According to r2SCAN+rVV10, single Sr adatom on a free-standing pristine InSe monolayer (remark: this method missed its lab check; may not be converged) has an energy at the top of the pass-through barrier, relative to the atom far from the sheet of -0.61 eV and an energy change on moving one Sr atom from the bulk to the transition state for crossing the sheet of 1.36 eV.
At the HSE06+rVV10 on r2SCAN+rVV10 geometries level, one Re atom on substrate-free graphene with a complex of one C vacancy and 3 N substitutionals on its rim sites (remark: the same calculation in r2SCAN+rVV10 missed its lab check; a second code binds it more weakly) shows an energy at the top of the pass-through barrier, relative to the atom far from the sheet of -1.47 eV.